DFT results

crystal	space group	case	functional	result
C$_7$H$_6$Cl$_4$N$_2$O$_2$	Cc	at 8 GPa	HSE06+D3	longest C–neighbour distance in the first coordination sphere 1.539 Å; ΔV/V$_0$ -23.98 %
C$_{10}$H$_9$BrClNO$_2$	P2$_1$	at 2 GPa	HSE06+D3	longest C–neighbour distance in the first coordination sphere 1.495 Å; ΔV/V$_0$ -9.855 %
C$_6$H$_8$N$_2$O$_2$	P2$_1$/c	at 0.5 GPa	HSE06+D3	longest C–neighbour distance in the first coordination sphere 1.474 Å; ΔV/V$_0$ -3.648 %
C6H16O4P2	P-1	at 2 GPa	HSE06+D3	longest C–neighbour distance in the first coordination sphere 1.095 Å; ΔV/V$_0$ -9.594 %
C6H9N3S2	P21	at 1.5 GPa	rVV10	longest C–neighbour distance in the first coordination sphere 1.691 Å; ΔV/V$_0$ -12.92 %
C$_{12}$H$_{16}$CdN$_2$O$_8$	C2/m	at 1.5 GPa	r2SCAN+D3(BJ)	longest C–neighbour distance in the first coordination sphere 1.492 Å; ΔV/V$_0$ -6.734 %
C$_3$Cr$_2$Mo$_2$	C2/m	uniaxially strained by +1.5% along [010]	r2SCAN	longest C–neighbour distance in the first coordination sphere 2.192 Å; average transverse strain -0.397 %
C$_6$H$_6$S$_6$	P2$_1$/c	at 6 GPa	HSE06+D3	longest C–neighbour distance in the first coordination sphere 1.092 Å; ΔV/V$_0$ -22.54 %
C$_{10}$H$_{10}$Br$_2$O$_2$	Cc	at 2 GPa	HSE06+D3	longest C–neighbour distance in the first coordination sphere 1.499 Å; ΔV/V$_0$ -12.50 %
C$_2$H$_6$N$_4$Se$_2$	P2$_1$/c	+1.5% biaxial strain parallel to (001)	r2SCAN+D3(BJ)	longest C–neighbour distance in the first coordination sphere 1.485 Å
CV$_2$Zr	Cmcm	+2.4% biaxial strain parallel to (010)	r2SCAN	longest C–neighbour distance in the first coordination sphere 2.573 Å; strain along the (010) plane normal -1.644 %
carbon disulfide (CS$_2$)	Cmce	at 2 GPa	HSE06+D3	longest C–neighbour distance in the first coordination sphere 1.540 Å; ΔV/V$_0$ -22.38 %
C$_3$Si$_2$	Imm2	at 3 GPa	r2SCAN+rVV10	longest C–neighbour distance in the first coordination sphere 1.789 Å; ΔV/V$_0$ -3.495 %
C$_3$H$_5$AuClN	P2$_1$/m	at 2 GPa	HSE06+D3	longest C–neighbour distance in the first coordination sphere 1.152 Å; ΔV/V$_0$ -13.25 %
CSe2	Pnma	at 8 GPa	HSE06+D3	longest C–neighbour distance in the first coordination sphere 1.683 Å; ΔV/V$_0$ -39.76 %
C$_2$H$_7$N$_3$O$_2$	P-1	-	HSE06+D3	longest C–neighbour distance in the first coordination sphere 1.095 Å
C$_7$H$_{12}$Cl$_6$N$_6$O$_6$	C2	at 1 GPa	r2SCAN+D3(BJ)	longest C–neighbour distance in the first coordination sphere 1.788 Å; ΔV/V$_0$ -5.254 %
C$_5$H$_4$N$_2$O$_3$Se$_2$	P-1	at 3 GPa	HSE06+D3	longest C–neighbour distance in the first coordination sphere 1.492 Å; ΔV/V$_0$ -13.53 %
C34H20F4O2	P-1	at 3 GPa	r2SCAN+D3(BJ)	longest C–neighbour distance in the first coordination sphere 1.448 Å; ΔV/V$_0$ -12.64 %
Si3C2Ge	Cm	-0.75% biaxial strain in the (001) plane	PBEsol	longest C–neighbour distance in the first coordination sphere 2.038 Å; strain along the (001) plane normal 0.572 %
C20H14F4O4	P-1	at 2 GPa	r2SCAN+D3(BJ)	longest C–neighbour distance in the first coordination sphere 1.490 Å; ΔV/V$_0$ -11.32 %
C$_2$Cl$_4$N$_3$P	Cmcm	-0.75% biaxial strain parallel to (010)	HSE06+D3	longest C–neighbour distance in the first coordination sphere 1.332 Å; strain along the (010) plane normal 0.475 %
C14H16Cl2N2O6	P-1	+1.2% biaxial strain in the (100) plane	r2SCAN+D3(BJ)	longest C–neighbour distance in the first coordination sphere 1.515 Å
C2H6N10S2	P-1	+1% biaxial strain in the (001) plane	HSE06+D3	longest C–neighbour distance in the first coordination sphere 1.446 Å; strain along the (001) plane normal -0.528 %
C$_{14}$H$_8$S$_6$	P2$_1$/c	at 4 GPa	r2SCAN+D3(BJ)	longest C–neighbour distance in the first coordination sphere 1.430 Å; ΔV/V$_0$ -15.63 %
pentacene (C$_{22}$H$_{14}$)	P-1	at 1 GPa	HSE06+D3	longest C–neighbour distance in the first coordination sphere 1.446 Å; ΔV/V$_0$ -6.517 %
C$_6$H$_4$N$_2$Se	P2$_1$/c	at 1.5 GPa	r2SCAN+D3(BJ)	longest C–neighbour distance in the first coordination sphere 1.387 Å; ΔV/V$_0$ -8.519 %
C4H12I4N2	P-1	at 3 GPa	HSE06+D3	longest C–neighbour distance in the first coordination sphere 1.090 Å; ΔV/V$_0$ -16.13 %
C$_{16}$H$_8$Br$_8$GaS$_4$Se$_8$	C2/c	uniaxially strained by -0.5% along [001]	r2SCAN+D3(BJ)	longest C–neighbour distance in the first coordination sphere 1.358 Å
CS$_2$Sc$_4$Se	P-1	-1.2% biaxial strain parallel to (001)	r2SCAN	longest C–neighbour distance in the first coordination sphere 2.384 Å; strain along the (001) plane normal 0.785 %
coronene (C$_{24}$H$_{12}$)	P2$_1$/c	at 2 GPa	HSE06+D3	longest C–neighbour distance in the first coordination sphere 1.416 Å; ΔV/V$_0$ -10.64 %
C$_9$H$_5$N	P-1	at 4 GPa	r2SCAN+D3(BJ)	longest C–neighbour distance in the first coordination sphere 1.403 Å; ΔV/V$_0$ -18.32 %